DFT results

Within HSE06, a substitutional calcium impurity at the magnesium site (Ca_Mg) in CuZr4Mg (P4/mmm) (1 of 4 replaced) is found to have a DOS near E_F (about ±0.4 eV) of 0.582 states/eV per atom.